Computed values

r2SCAN+D3(BJ) run on BaSeS3 (P21/m, no. 11), (001) surface, 20.4 Å slab finished: E_vac − E_VBM = 5.15 eV
HSE06@PBE run on GaAlO3 (R3c, no. 161), (11-20) surface, 7.4 Å slab finished: E_vac − E_VBM = 8.39 eV
DFT-LDA run on SnSSe (P3m1, no. 156), atomically thin sheet, layer count 2 finished: E_vac − E_VBM = 6.36 eV
DFT (PBEsol) run on cubic BaF2 (Fm-3m), (111) surface, 14.4 Å film finished: E_vac − E_VBM = 7.27 eV
PBE0@PBE run on rock salt rubidium chloride (Fm-3m, no. 225), (001) surface, 9.8 Å slab finished: E_vac − E_VBM = 7.46 eV
DFT (PBEsol) run on GeSi2N4 (P21/m), (010) surface, 5.9 Å film finished: E_vac − E_VBM = 6.23 eV
revPBE+D3(BJ) run on 6R-lead iodide (R-3m, no. 166), atomically thin sheet, 1L finished: E_vac − E_VBM = 6.23 eV
hybrid DFT (HSE06) run on alpha-cristobalite SiO2 (P41212), (100) surface, 10.2 Å film finished: E_vac − E_VBM = 8.26 eV [experimental value: SiO2 (amorphous): ionisation energy = 9.4 eV]
rev-vdW-DF2 run on 3R-gallium selenide, atomically thin sheet, layer count 3 (remark: doubtful) finished: E_vac − E_VBM = 5.54 eV [experimental value: GaSe (phase not stated): ionisation energy = 5.4 eV]
PW91 run on CdSe, (110) film, about 9 Å thick, with S for the outermost Se finished: E_vac − E_VBM = 5.82 eV
DFT-LDA run on ordered SnS0.25Se0.5Te0.25 (Pm, no. 6), atomically thin sheet, 1L (remark: doubtful) finished: E_vac − E_VBM = 4.39 eV
DFT (PBE) run on schiavinatoite (BNbO4), (110) surface, 6.5 Å slab finished: E_vac − E_VBM = 7.80 eV
DFT (r2SCAN) run on HfMoAs2 (Imm2, no. 44), (010) surface, 3.5 Å slab finished: E_vac − E_VBM = 5.24 eV
DFT (PBEsol) run on CsBiF6, (11-20) film, about 8 Å thick, with H for the outermost F finished: E_vac − E_VBM = 8.22 eV
PBE+D4 run on Al2GaNP2 (P3m1, no. 156), (11-20) surface, 7.3 Å slab finished: E_vac − E_VBM = 5.61 eV
hybrid DFT (HSE06) run on Bi4Se3Te3 (P2/m), sheet, 1 layer finished: E_vac − E_VBM = 5.97 eV
DFT (r2SCAN) run on chalcopyrite cadmium tin arsenide (I-42d, no. 122), (110) surface, 4.3 Å slab finished: E_vac − E_VBM = 5.49 eV
DFT (PBEsol) run on InGa2Se3, atomically thin sheet finished: E_vac − E_VBM = 5.61 eV
DFT (PBEsol) run on InBNAs (R3m, no. 160), (11-20) surface, 6.9 Å slab finished: E_vac − E_VBM = 4.75 eV
DFT (PBEsol) run on ordered Sc0.6In0.2Al0.2N (I4mm, no. 107), (110) surface, 8.9 Å slab finished: E_vac − E_VBM = 3.88 eV
rev-vdW-DF2 run on SnSiO4 (Cmmm), (010) surface, 9.7 Å film finished: E_vac − E_VBM = 7.19 eV
PBE+D3(BJ) run on HfSSe (P3m1, no. 156), atomically thin sheet, layer count 2 finished: E_vac − E_VBM = 5.70 eV
PBE+D4 run on Bi3SbTe6, atomically thin sheet finished: E_vac − E_VBM = 5.26 eV
DFT (r2SCAN) run on germanium monosulfide (GeS), atomically thin sheet finished: E_vac − E_VBM = 4.51 eV
DFT (PBEsol) run on InBi (F-43m), (110) surface, 4.7 Å film finished: E_vac − E_VBM = 4.43 eV
PBE+D3 run on Mg3H2Cl4 (I4/mmm, no. 139), (100) surface, 7.3 Å slab finished: E_vac − E_VBM = 7.59 eV
rVV10 run on In2CS (P3m1, no. 156), (11-20) surface, 7.6 Å slab finished: E_vac − E_VBM = 5.10 eV
DFT (PBE) run on InCu3O2 (R-3m, no. 166), (0001) surface, 9.8 Å slab finished: E_vac − E_VBM = 4.45 eV
DFT-LDA run on In2SeS (Pmn21), (100) surface, 8.2 Å film finished: E_vac − E_VBM = 5.78 eV
DFT-LDA run on CuPt-ordered InGaP2 (R3m), (11-20) surface, 4.0 Å film finished: E_vac − E_VBM = 5.74 eV
PBE0@PBE run on wurtzite CdTe (P63mc), (10-10) surface, 11.9 Å film finished: E_vac − E_VBM = 6.11 eV [experimental value: CdTe (F-43m): ionisation energy = 5.9 eV (sum of gap and electron affinity)]
DFT-LDA run on ordered Mg0.5Cd0.5I2 (C2/m, no. 12), atomically thin sheet, 1L finished: E_vac − E_VBM = 6.58 eV